Calculated properties

Formula; Symmetry; Theory; Remark; Mixing energy relative to In₂GaAlSb₄ and In₂GaAlAs₄ in the Pmm2 structure [meV per atom]
In₂GaAlSb₃As; Pmm2; GGA-PBEsol; doubtful: it includes the strain energy of another functional's geometry; 22.01